First-principles data

Q: What does r2SCAN molecular dynamics give for the recoil ejection of F from the surface of Si(100)-(2×1), with one H on each dimer atom, then modified (added HF: 0.8 per nm²) (kick along the outward normal to the F atom, which has 1 F-Si bond to the surface and is outermost, 1.18 nm² cell at 0 K, one trajectory after a recoil of 7.33 eV)?
A: The restoring force on F at 75.3 fs is 0.19 eV/Å.

Task: estimate the r2SCAN molecular dynamics result for the recoil ejection of F from the surface of initially adsorbate-free W(110) slab with F added at an areal density of 4.7 nm⁻² (single trajectory, topmost F bonded to 2 W atoms of the slab and given 5.708 eV of kinetic energy along the outward normal, 0.85 nm² supercell, T = 0 K) (remark: may be off, as the trajectory didn't conserve energy well).
Answer: restoring force on F at 7.31 fs 2.93 eV/Å, restoring force on F at 15.82 fs 2.63 eV/Å, restoring force on F at 24.42 fs 1.84 eV/Å, restoring force on F at 37.1 fs 1.09 eV/Å, restoring force on F at 52.54 fs 0.60 eV/Å and restoring force on F at 67.38 fs 0.36 eV/Å

Q: What does r2SCAN molecular dynamics give for the recoil ejection of F from the surface of fluorinated monoclinic ZrO2(001), with 7.5 bridging F per nm² (single trajectory, topmost F bonded to 2 Zr atoms of the slab and given 8.43 eV of kinetic energy along the outward normal, 1.07 nm² supercell, T = 0 K) (remark: the fragment may still share charge with the slab where its flight was stopped)?
A: The restoring force on F at 5.94 fs is 3.00 eV/Å, the restoring force on F at 12.47 fs is 2.98 eV/Å, the restoring force on F at 18.62 fs is 2.42 eV/Å, the restoring force on F at 27.01 fs is 1.75 eV/Å, the restoring force on F at 36.57 fs is 1.09 eV/Å and the restoring force on F at 45.35 fs is 0.61 eV/Å.

Q: What does r2SCAN molecular dynamics give for the recoil ejection of F from the surface of fluorinated monoclinic HfO2(001), with 7.6 bridging F per nm² (single trajectory, topmost F bonded to 2 Hf atoms of the slab and given 8.735 eV of kinetic energy along the outward normal, 1.06 nm² supercell, T = 0 K) (remark: the fragment may still share charge with the slab where its flight was stopped)?
A: The restoring force on F at 55.83 fs is 0.40 eV/Å.

Q: What does r2SCAN molecular dynamics give for the recoil ejection of F from the surface of α-quartz SiO2(0001) with 9.7 geminal silanols per nm², then modified (added HF: 0.7 per nm²) (kick along the outward normal to the F atom, which has 1 F-Si bond to the surface and lies 2.44 Å below the highest atom, 1.44 nm² cell at 0 K, one trajectory after a recoil of 10.22 eV)?
A: The restoring force on F at 5.39 fs is 3.87 eV/Å, the restoring force on F at 11.33 fs is 4.33 eV/Å, the restoring force on F at 16.97 fs is 3.66 eV/Å, the restoring force on F at 25.81 fs is 2.52 eV/Å, the restoring force on F at 34.54 fs is 1.41 eV/Å and the restoring force on F at 45.2 fs is 0.71 eV/Å.

Q: What does r2SCAN molecular dynamics give for the recoil ejection of F from the surface of slab of Si0.5Ge0.5(100)-(2×1) with each dimer atom capped by a single H and HF subsequently added at an areal density of 0.8 nm⁻² (T = 0 K, cell area A = 1.22 nm², E_recoil = 8.212 eV, outward and ⊥ surface, F bound to 1 surface Si, height −0.76 Å relative to the topmost atom, single trajectory)?
A: The restoring force on F at 6 fs is 2.77 eV/Å, the restoring force on F at 12.54 fs is 3.24 eV/Å, the restoring force on F at 18.66 fs is 2.97 eV/Å, the restoring force on F at 27.06 fs is 2.45 eV/Å, the restoring force on F at 37.56 fs is 1.63 eV/Å and the restoring force on F at 49.56 fs is 0.75 eV/Å.